{"formula": "orthorhombic Ti5Fe6Al", "sg": "#71", "case": "57Fe Mössbauer parameters", "xc": "r²SCAN", "mean isomer shift against α-iron [mm/s]": -0.19}
{"formula": "Fe3At8", "sg": "C2/m", "case": "57Fe Mössbauer spectrum", "xc": "r²SCAN+rVV10", "mean isomer shift against α-iron [mm/s]": 0.50}
{"formula": "rhombohedral Ti4Fe8GeSi3", "sg": "#166", "case": "57Fe Mössbauer parameters", "xc": "r²SCAN", "mean isomer shift against α-iron [mm/s]": 0.14}
{"formula": "rhombohedral Fe6Rh3N", "sg": "#166", "case": "57Fe Mössbauer parameters", "xc": "r²SCAN", "mean isomer shift against α-iron [mm/s]": 0.20}
{"formula": "FeAsP", "sg": "P2/m", "case": "57Fe Mössbauer spectrum", "xc": "r²SCAN", "mean isomer shift against α-iron [mm/s]": 0.16}
{"formula": "tetragonal Ti5MoFe4", "sg": "#123", "case": "57Fe Mössbauer parameters", "xc": "r²SCAN", "mean isomer shift against α-iron [mm/s]": -0.25}
{"formula": "tetragonal HfTi4Fe5", "sg": "#123", "case": "57Fe Mössbauer parameters", "xc": "r²SCAN", "mean isomer shift against α-iron [mm/s]": -0.25}